{"compound": "tetragonal Hf0.5Zr0.5O2:Lu,Ta (P42/nmc, 3.12% Lu and 3.12% Ta relative to all cations)", "system": "zero pressure, one Hf15Zr15LuTaO64 SQS", "method": "r²SCAN", "remark": "not checked against measurements", "shortest axis of the pseudocubic unit cell [angstrom]": 5.078, "intermediate pseudocubic lattice parameter [angstrom]": 5.079, "longest pseudocubic lattice parameter [angstrom]": 5.221}
{"compound": "Ga2O3 in the amorphous phase", "system": "Ga atom (bonded to 4 O; 2.75 Å from the defect) at interstitial H (charge -1; as H on metal; nearest metals Ga at 1.6 Å, Ga at 2.3 Å, Ga at 2.6 Å, Ga at 2.7 Å and Ga at 3.1 Å)", "method": "HSE06 on r2SCAN geometries", "remark": "such values missed their lab check; a learned potential made the glass; usually not the lowest form at this charge; includes a lasting rearrangement of the glass", "NQCC C_Q for Ga-71 [MHz]": 13.7}
{"compound": "gas-phase reaction Al(CH3CH(CH3)O)(CH3)2 + SiH(OSiH3)3 → Al(Si(OSiH3)3)(CH3)2 + CH3CH(CH3)OH", "system": "second reactant: a molecular model of a hydride; surface modeled: silica", "method": "ωB97X-D3(BJ)", "remark": "the new group bends back onto the metal, which a surface may not allow", "newly formed Al–Si bond distance in product 1 [angstrom]": 2.45, "Al–Si Mayer bond order in the first product (new bond)": 0.83, "first product's Hirshfeld charge on aluminum [e]": 0.43}
{"compound": "Pca2₁ ZrO2 with 6.25% Si on the cation sites", "system": "zero stress, single Zr30Si2O64 SQS, single domain, axis 1 ∥ long axis, axis 3 ∥ P (fluorite reference)", "method": "DFT-LDA", "remark": "not checked against measurements; uncertain, as one strain is very soft", "d33 [pm/V]": -3.0, "d31 [pm/V]": -1.4, "d32 [pm/V]": -2.7, "d15 [pm/V]": -3.8, "d24 [pm/V]": 13.6}